First-principles data

BaSrRu2Rh4In8 [P2/m, monoclinic] by r2SCAN => Ru-site bond length averaged over the 14 nearest neighbours 2.945 angstrom